Calculated properties

AlAs8B3Ga4 (Pmm2, No. 25)
functional: HSE06
calculated band-gap energy: 1.03 eV

In2Ge2O7 (P43212), on the lattice of Y2Ge2O7
functional: DSH
calculated band-gap energy: 4.30 eV
experiment: unstrained In2Ge2O7 (C2/m): band gap = 4.43 eV